α-cristobalite SiO2(101) surface with 4.9 single silanol groups per nm², band of the antisymmetric Si-O stretch of O bonded to C and Si (mixed with the O-C stretch of CH3 bonded to O; one mode per cell) at the reacting site after the step O-H* + SiPh(OMe)3 → O-SiPh(OMe)2* + MeOH, 1.6 nm² cell by DFT-PBEsol (remark: not checked against measurements; another conformer than in r2SCAN+rVV10; the product may have lower forms; rough, from few k-points) -> integrated IR absorption intensity per cell, summed over both in-plane polarisations 170 km/mol